{"formula": "BaSrZr2O6", "sg": "P4/mmm", "xc": "LDA", "remark": "doubtful", "direction-averaged hole mass mh (harmonic mean) [mₑ]": 1.169}
{"formula": "high tridymite (SiO2)", "case": "-2% (11-20) biaxial strain", "xc": "PBE+D3(BJ)", "remark": "doubtful", "direction-averaged hole mass mh (harmonic mean) [mₑ]": 1.461}
{"formula": "SnTi3Se8", "sg": "P-4", "xc": "GFN1-xTB (tight binding)", "remark": "doubtful: it relaxed to a cell whose proportions differ from the given one's by over 8%", "direction-averaged hole mass mh (harmonic mean) [mₑ]": 1.829}
{"formula": "ScGe2SbTe5", "sg": "P3m1", "xc": "LDA", "remark": "doubtful: the gap is so narrow that the bands may be inverted", "direction-averaged hole mass mh (harmonic mean) [mₑ]": 0.071}
{"formula": "Ag2GeS3", "sg": "Cmc21", "xc": "GGA-PBEsol", "direction-averaged hole mass mh (harmonic mean) [mₑ]": 0.887}
{"formula": "Ba2SrTi3O9", "sg": "Cmmm", "case": "pressurized to 16 GPa", "xc": "GGA-PBE", "remark": "doubtful", "direction-averaged hole mass mh (harmonic mean) [mₑ]": 1.130}
{"formula": "ordered Cs0.5Rb0.5Cl4", "sg": "Pc", "xc": "LDA", "remark": "doubtful", "direction-averaged hole mass mh (harmonic mean) [mₑ]": 5.720}
{"formula": "CsNaNiF6", "sg": "F-43m", "xc": "mBJ", "remark": "doubtful", "direction-averaged hole mass mh (harmonic mean) [mₑ]": 5.001}
{"formula": "HfZrO4", "sg": "Pc", "case": "+3% biaxial strain in the (001) plane", "xc": "GLLB-SC", "remark": "doubtful", "direction-averaged hole mass mh (harmonic mean) [mₑ]": 3.472}
{"formula": "BaSrCa2Sn2", "sg": "Pmn21", "case": "[001]–[100] shear strain: +3.6%", "xc": "LDA", "remark": "doubtful: the gap is so narrow that the bands may be inverted", "direction-averaged hole mass mh (harmonic mean) [mₑ]": 0.371}
{"formula": "BaSrTi2O6", "sg": "P4mm", "xc": "GGA-PBEsol", "remark": "doubtful", "direction-averaged hole mass mh (harmonic mean) [mₑ]": 1.175}
{"formula": "orthorhombic SiSe2", "sg": "Ibam", "xc": "PBEsol+D3(BJ)", "direction-averaged hole mass mh (harmonic mean) [mₑ]": 1.282}
{"formula": "Na2CO3", "sg": "C2/m", "xc": "GGA-PBEsol", "remark": "doubtful", "direction-averaged hole mass mh (harmonic mean) [mₑ]": 2.946}
{"formula": "Hf2N2Se", "sg": "P-3m1", "case": "in the Hf2N2S lattice", "xc": "r²SCAN", "direction-averaged hole mass mh (harmonic mean) [mₑ]": 0.408, "G_Hill [GPa]": 104.6, "polycrystalline Young's modulus (Hill) [GPa]": 269.6, "second-order elastic constant C11 [GPa]": 345.2, "second-order elastic constant C12 [GPa]": 180.1}
{"formula": "Si2As3PO14", "sg": "P1", "xc": "GGA-PBEsol", "direction-averaged hole mass mh (harmonic mean) [mₑ]": 2.356}
{"formula": "In2GaP3", "sg": "I-4m2", "case": "-2% (110) biaxial strain", "xc": "WC", "direction-averaged hole mass mh (harmonic mean) [mₑ]": 0.150}